MgB(11-20) surface (R-3m, rhombohedral), slab thickness = 7.8 Å by HISS → calculated band gap 0.00 eV